Simulation summary

At the DFT-r2SCAN level, SrCa3Cl8 (Pm-3m) shows a density of 2.62 g/cm³, an energy above competing phases of 40 meV/atom and a cohesive energy of 4.26 eV/atom. According to r²SCAN+rVV10, Al22CdSiSb24 (P-42m, No. 111) has a density of 4.32 g/cm³, an energy above competing phases of 34 meV/atom, a cohesive energy of 3.43 eV/atom and a states at Fermi level of 0.15 per eV per atom.